When a single Zn adatom at a densely packed step edge of Ir(100) is calculated with transition-state theory on PBEsol with r2SCAN+rVV10's prefactor (remark: the same calculation in r2SCAN+rVV10 missed its lab check on barriers), the rate per path of descending the step by a hop (25 °C) is 0.00081 s⁻¹, the rate per path of descending the step by a hop (100 °C) is 1.2 s⁻¹, the rate per path of descending the step by a hop (250 °C) is 4900 s⁻¹ and the rate per path of descending the step by a hop (400 °C) is 500000 s⁻¹.